Within DFT (PBEsol), the band of the antisymmetric Hf-N stretch of NH2 bonded to Hf (mixed with the motion of the slab's own bonds; the higher in wavenumber of 2 such; one mode per cell) at the reacting site after the step N-H* + N-Hf(NH2)3* → (N)2Hf(NH2)2* + NH3 (earlier: HfCl4 binds at N-H and loses Cl as HCl, then NH3 replaces the grafted group's Cl with NH2, releasing HCl (three times)) on (0001) face of beta-Si3N4 carrying 6.0 NH2 sites and 6.0 NH sites per nm² (1.5 nm² per periodic cell) (remark: such values missed their lab check in r2SCAN+rVV10; the product may have lower forms; less sure, as it couples to atoms that were held) is found to have a harmonic normal-mode frequency of 543 1/cm.
Within r2SCAN+rVV10, the band of the antisymmetric W-F stretch of F bonded to W (one mode per cell) at the reacting site after the step WF5* → WF4* + F* (earlier: WF6 dissociates at its bond to F) on pristine Ru(0001) slab (1.0 nm² per periodic cell) (remark: such values missed their lab check in r2SCAN+rVV10; the product may have lower forms) is found to have a harmonic normal-mode frequency of 671 1/cm.
Within rev-vdW-DF2, the band of the O-H stretch of hydrogen-bonded OH bonded to two Al and Hf (one mode per cell) at the reacting site after the step O-H* + O-Hf(OH)3* → (O)2Hf(OH)2* + H2O (earlier: HfCl4 binds at O-H and loses Cl as HCl, then H2O replaces the grafted group's Cl with OH, releasing HCl (three times)) on hydroxylated α-Al2O3(0001) with a bridging OH density of 15.3 nm⁻² (1.4 nm² per periodic cell) (remark: such values missed their lab check in r2SCAN+rVV10; the product may have lower forms) is found to have a harmonic normal-mode frequency of 3317 1/cm.
The band of the rock of CH2 bonded to C and N (mixed with the rock of CH3 bonded to C; rock of CH3 bonded to N; the higher in wavenumber of 2 such; one mode per cell) at the reacting site before the step O-H* + (O)2Hf(NEtMe)2* → (O)3Hf(NEtMe)* + HNEtMe (earlier: Hf(NEtMe)4 binds at O-H and loses NEtMe as HNEtMe, then the grafted group loses NEtMe as HNEtMe to another O-H) on amorphous SiO2 with 4.1 OH per nm² (1.5 nm² cell) was studied in DFT (PBEsol) (remark: such values missed their lab check in r2SCAN+rVV10; one small patch, and a learned potential made the glass), where its harmonic normal-mode frequency equals 1110 1/cm.
The band of the antisymmetric Mo-O stretch of O bonded to Mo (one mode per cell) at the reacting site after the step O-H* + MoO2Cl2 → O-MoO2Cl* + HCl on amorphous InGaZnO4 with 6.9 OH per nm² (1.2 nm² cell) was studied in DFT (PBEsol) (remark: such values missed their lab check in r2SCAN+rVV10; one small patch, and a learned potential made the glass; the product may have lower forms), where its harmonic normal-mode frequency equals 916 1/cm.
Within RPBE at r2SCAN's lattice, C on O's site next to Ca on Zr's site in monoclinic ZrO2 [P21/c] (charge +4, at a 3-fold site of O, C1 symmetry, local vibrational mode: the 2nd highest of 4) (remark: its lab check passed, but had no case like this) is found to have a mode frequency (harmonic) of 1414 1/cm.
The band of the umbrella of CH3 bonded to Si (one mode per cell) at the reacting site after the step SiH3CH3(g) → SiH3* + CH3* (at two bonded surface atoms (bare Si and bare Si)) on Si(110) surface with all other sites capped by H (1.3 nm² per periodic cell) was studied in DFT (PBEsol) (remark: the product may have lower forms), where its harmonic normal-mode frequency equals 1190 1/cm.
Within DFT (r2SCAN), In on Ga's site next to Li on Ga's site in wurtzite GaN [P63mc] (charge -2, Cs symmetry, local vibrational mode: the 3rd highest of 9, mostly of atoms other than the defect's Li) (remark: may lie within the host's longitudinal optical band) is found to have a mode frequency (harmonic) of 750 1/cm.